At the r2SCAN level, Mg5BaGe3 in Pnma, orthorhombic (elements: metals) shows a formation energy E_f of the most favorable swap defect between two different elements of 2.17 eV.

According to r2SCAN, Sn7Ir3 in Im-3m, cubic (elements: metals) has a formation energy E_f of the most favorable swap defect between two different elements of 3.64 eV.

At the r2SCAN level, MgThAsN in P4/nmm, tetragonal (elements: metals) (remark: another defect is cheaper) shows a formation energy E_f of the most favorable swap defect between two different elements of 6.14 eV.

According to r2SCAN, monoclinic cobalt monogermanide (remark: another defect is cheaper) has a formation energy E_f of the most favorable swap defect between two different elements of 1.90 eV.

According to r2SCAN, Al2SrC2 in I4/mmm, tetragonal has a formation energy E_f of the most favorable swap defect between two different elements of 4.75 eV.

At the r2SCAN+rVV10 level, Hg3As4O12I2 in P-1, triclinic (elements: metals) shows a formation energy E_f of the most favorable swap defect between two different elements of 6.10 eV.

At the r2SCAN level, Ir2CaSi2 in Pnma, orthorhombic shows a formation energy E_f of the most favorable swap defect between two different elements of 3.12 eV.

At the r2SCAN level, chalcopyrite magnesium silicon phosphide (elements: metals) shows a formation energy E_f of the most favorable swap defect between two different elements of 2.09 eV.

According to r2SCAN, YGeTe3 in P-31c, trigonal has a formation energy E_f of the most favorable swap defect between two different elements of 2.02 eV.

At the r2SCAN+rVV10 level, GaKTe2 in I4/mcm, tetragonal (elements: metals) shows a formation energy E_f of the most favorable swap defect between two different elements of 3.32 eV.

According to r2SCAN, Al2Zr3 in P4_2/mnm, tetragonal (elements: metals) has a formation energy E_f of the most favorable swap defect between two different elements of 1.70 eV.